Calculated properties

According to r2SCAN+rVV10//rev-vdW-DF2, surface Ni(PF$_3$)$_4$ splitting into Ni(PF$_3$)$_3$ and PF$_3$, all adsorbed, on Al/Ni-terminated NiAl(110) precovered with 4.9 C$_2$H$_5$ per nm² (1.64 nm² surface supercell) (remark: the same calculation in rev-vdW-DF2 missed its lab check on clean surfaces' barriers; no saddle was found on the path) has an energy of the proposed path's top above the adsorbed reactant of 1.69 eV, an energy of the proposed path's top relative to the gas-phase reactant of 1.13 eV and an energy of the proposed path's top less that on the clean surface, both relative to the gas of 0.13 eV.

At the r2SCAN+rVV10//rev-vdW-DF2 level, SiH$_2$I$_2$* → SiH$_2$I* + I* on Si-terminated C54-TiSi$_2$(111) with preadsorbed CH$_3$CH(CH$_3$)O at 4.4 nm⁻² (1.36 nm² surface supercell) (remark: the same calculation in rev-vdW-DF2 missed its lab check on clean surfaces' barriers; the surface itself rearranges; the layer rearranges into a lower form than its reference; an adsorbed state may be short-lived; the layer has a lower arrangement that the search missed; counts from the reactant's rearranged layer; the top may be too high, as its layer is in a higher form than the reactant's; the search may have missed a lower arrangement of the layer; getting through the layer probably has a higher barrier; no saddle, and the path may rise further) shows an energy of the proposed path's top above the adsorbed reactant of 1.29 eV.

At the optB88-vdW//rev-vdW-DF2 level, HCO* → CH* + O* on Si-terminated ZrSi$_2$(021) (c < a < b) (remark: the same calculation in rev-vdW-DF2 missed its lab check; no saddle was found on the path) shows an energy of the proposed path's top above the adsorbed reactant of 0.55 eV.

According to RPBE//rev-vdW-DF2, the dissociation of adsorbed Si$_3$H$_8$ into adsorbed SiH$_3$SiH$_2$ and SiH$_3$ on Si-terminated Mo$_3$Si(110) with 5.9 preadsorbed I atoms per nm² (1.35 nm² surface supercell) (remark: it may split as it lands; the layer rearranges into a higher form than its reference, and a lower one may exist; no saddle, and the path may rise further; the reactant is unbound in this method, so this means little) has an energy of the proposed path's top above the adsorbed reactant of 2.79 eV.

At the RPBE//rev-vdW-DF2 level, MoF$_6$* → MoF$_5$* + F* on Si-terminated tetragonal MoSi$_2$(112) with 14.5 F/nm² preadsorbed (1.24 nm² surface supercell) (remark: the surface itself rearranges; the layer rearranges into a lower form than its reference; it may split as it lands; the layer has a lower arrangement that the search missed; counts from the reactant's rearranged layer; the top may be too high, as its layer is in a higher form than the reactant's; may include a further rebuilding of the surface; no saddle was found on the path; the reactant is unbound in this method, so this means little) shows an energy of the proposed path's top above the adsorbed reactant of 0.33 eV.

At the r2SCAN+rVV10//rev-vdW-DF2 level, the reaction Ni(PF3)* → Ni* + PF3* on Ni/Si-terminated NiSi(010) (axes b < a < c) (remark: the same calculation in rev-vdW-DF2 missed its lab check; the surface itself rearranges; no saddle, as the path falls straight to the products) shows an energy of the proposed path's top above the adsorbed reactant of 0.54 eV.

According to optB88-vdW//rev-vdW-DF2, the reaction Zn(C2H5)2* → Zn(C2H5)* + C2H5* on Ni(111) (remark: the same calculation in rev-vdW-DF2 missed its lab check; it probably has a faster way to split; no saddle, as the path falls straight to the products) has an energy of the proposed path's top above the adsorbed reactant of 0.06 eV and an energy of the proposed path's top relative to the gas-phase reactant of -1.13 eV.

At the r2SCAN+rVV10//rev-vdW-DF2 level, the reaction O2* → 2 O* on Ir(211) precovered with 1.6 (MeCp) per nm² (1.82 nm² cell) (remark: the same calculation in rev-vdW-DF2 missed its lab check on clean surfaces' barriers; an adsorbed state may be short-lived; no saddle was found on the path) shows an energy of the proposed path's top above the adsorbed reactant of 0.00 eV.

At the RPBE//rev-vdW-DF2 level, SiH$_2$Cl$_2$* → SiH$_2$Cl* + Cl* on the Si-terminated TaSi$_2$(10-12) surface with 7.9 CH$_3$/nm² preadsorbed (1.53 nm² surface supercell) (remark: the surface itself rearranges; an adsorbed state may be short-lived; it may split as it lands; the layer has a lower arrangement that the search missed; the layer rearranges into a higher form than its reference, and a lower one may exist; the barrier may be far too high, as the top wasn't joined to the reactant; no saddle, as the path falls straight to the products; further bonds break past the saddle; the reactant is unbound in this method, so this means little) shows an energy of the proposed path's top above the adsorbed reactant of 3.13 eV.

At the RPBE//rev-vdW-DF2 level, the surface reaction Ru(C$_2$H$_4$)Cl(CO)$_3$_ads → RuCl(CO)$_3$_ads + C$_2$H$_4$_ads at the Al/Ru-terminated (110) surface of RuAl (remark: a ligand is bound by another atom than usual; no saddle was found on the path) shows an energy of the proposed path's top above the adsorbed reactant of 0.48 eV.

At the rev-vdW-DF2 level, the reaction Hf(MeCp)2(NH3)* → Hf(MeCp)2* + NH3* on Hf/N-terminated HfN(100) (remark: this method missed its lab check; no saddle, as the path falls straight to the products) shows an energy of the proposed path's top above the adsorbed reactant of 0.07 eV.

According to r2SCAN+rVV10//rev-vdW-DF2, Al(CH$_3$)$_2$Cl* → Al(CH$_3$)Cl* + CH$_3$* on D0₂₃ ZrAl$_3$(110) (Al-terminated) (remark: the same calculation in rev-vdW-DF2 missed its lab check; no saddle, as the path falls straight to the products; the top lies below the separated reactants or products) has an energy of the proposed path's top above the adsorbed reactant of -0.03 eV and an energy of the proposed path's top relative to the gas-phase reactant of -1.65 eV.